DFT results

| formula | symmetry | case | theory | N–O bond length at the defect [Å] | total magnetic moment (spin contribution) [Bohr magnetons] |
|---|---|---|---|---|---|
| monoclinic HfO2 | P21/c | In on Hf's site next to N on O's site, charge +1, at a 3-fold site of O, C1 symmetry | r2SCAN | 1.406 | 1 |